cubic ZnInSn intermetallic [#216], (1 1 0)-oriented surface, t_film = 13.9 Å
functional: DFT (PBEsol)
electron work function: 4.19 eV

tetragonal Nb5Mo4Cu intermetallic [#123], (1 0 1)-oriented surface, t_film = 9.4 Å
functional: r2SCAN meta-GGA
electron work function: 3.56 eV

orthorhombic Ti5Ru6Al intermetallic [#71], (0 0 1)-oriented surface, t_film = 19.3 Å
functional: HSE12s
electron work function: 4.52 eV

tetragonal magnesium hafnium nitride (MgHf4N5) [#87], (0 0 1)-oriented surface, t_film = 8.9 Å
functional: r2SCAN+D3(BJ)-ATM
electron work function: 1.72 eV

orthorhombic lead tin sulfide (Pb2SnS3) [#71], (0 0 1)-oriented surface, t_film = 6.2 Å
functional: DFT (PBEsol)
remark: doubtful
electron work function: 3.77 eV

tetragonal Ta2Pd3 intermetallic [#139], (1 1 0)-oriented surface, t_film = 6.0 Å
functional: HSEsol
electron work function: 4.42 eV

Sc3Ru2IrAl3 [P-62m], (10-10) surface, 11.7 Å film
functional: HSE06 hybrid DFT
electron work function: 3.44 eV

TiSbSe4, 2D sheet
functional: HSE06 hybrid DFT
electron work function: 5.62 eV

tetragonal BaSr8Ca4 intermetallic [#87], (1 0 0)-oriented surface, t_film = 7.4 Å
functional: SOGGA
electron work function: 2.60 eV

hexagonal zirconium selenide (Zr2Se) [#194], (11-20)-oriented surface, t_film = 5.2 Å
functional: r2SCAN meta-GGA
electron work function: 3.59 eV

ScIrCoSn [F-43m], (110) surface, 4.4 Å film
functional: r2SCAN+rVV10
electron work function: 3.69 eV

SrCa4Au2 intermetallic, film, in (001) orientation,, ≈8-Å-thick layer with the outermost Ca substituted by Ba, indices in the ordered crystal's lattice basis
functional: r2SCAN meta-GGA
electron work function: 2.16 eV

orthorhombic actinium cobalt chloride (Ac4CoCl5) [#71], (1 0 0)-oriented surface, t_film = 6.0 Å
functional: vdW-DF2
electron work function: 3.12 eV

Ir2Co [C2/m], (100) surface, 4.7 Å film
functional: SOGGA
remark: doubtful
electron work function: 5.16 eV

FeCo3Ni2 [P3m1], (11-20) surface, 7.4 Å film
functional: DFT (PBEsol)
electron work function: 4.42 eV

orthorhombic yttrium carbide (Y3C) [#71], (0 1 0)-oriented surface, t_film = 5.0 Å
functional: HSE12s
electron work function: 2.62 eV

tetragonal Sc3Ru2Cu intermetallic [#123], (1 1 0)-oriented surface, t_film = 9.1 Å
functional: DFT-LDA
electron work function: 4.24 eV

orthorhombic AgInBi intermetallic [#71], (0 0 1)-oriented surface, t_film = 11.7 Å
functional: r2SCAN meta-GGA
electron work function: 4.27 eV

hexagonal Hf3Pd2In3 intermetallic [#189], (10-10)-oriented surface, t_film = 6.4 Å
functional: DFT (PBEsol)
electron work function: 4.15 eV

orthorhombic titanium molybdenum silicide (Ti3MoSi4) [#36], (0 1 0)-oriented surface, t_film = 9.9 Å
functional: HISS+SOC
electron work function: 4.27 eV

tetragonal La2Ni2In intermetallic [#127], (1 0 0)-oriented surface, t_film = 11.3 Å
functional: r2SCAN meta-GGA
electron work function: 2.58 eV

rhombohedral BaCu2Al intermetallic [#166], (11-20)-oriented surface, t_film = 12.8 Å
functional: DFT (PBEsol)
electron work function: 3.19 eV

monoclinic tin selenide (Sn5Se6) [#12], (0 1 0)-oriented surface, t_film = 18.4 Å
functional: HSE06 hybrid DFT
electron work function: 4.75 eV

monoclinic Sb3Te2Se2(0 0 1) surface [#12], t_film = 14.3 Å
functional: optB88-vdW
remark: doubtful
electron work function: 4.18 eV

BaIrAs2, (001) film, about 11 Å thick (on the ordered crystal's own axes), with Ni for the outermost Ir
functional: DFT (PBEsol)
electron work function: 3.35 eV

Ba2MgAu [R3m], (11-20) surface, 14.2 Å film
functional: HISS
electron work function: 2.71 eV

Ta2BSe2 [R-3m], sheet, 2 layers
functional: r2SCAN meta-GGA
remark: doubtful
electron work function: 5.30 eV

Au4Ag5In, (100) film, about 7 Å thick (on the ordered crystal's own axes), with Cu for the outermost Ag
functional: HSE06 hybrid DFT
electron work function: 4.43 eV

orthorhombic Ir2Ni intermetallic [#71], (1 0 0)-oriented surface, t_film = 12.1 Å
functional: DFT (PBEsol)
electron work function: 5.08 eV

monoclinic Ta2W4Mo intermetallic [#8], (0 1 0)-oriented surface, t_film = 4.5 Å
functional: DFT (PBEsol)
electron work function: 4.63 eV

Pt5Ag [P4/mmm], (110) surface, 9.8 Å film
functional: r2SCAN meta-GGA
electron work function: 5.46 eV

orthorhombic yttrium boride (YB) [#63], (1 0 0)-oriented surface, t_film = 3.5 Å
functional: DFT-LDA
electron work function: 2.83 eV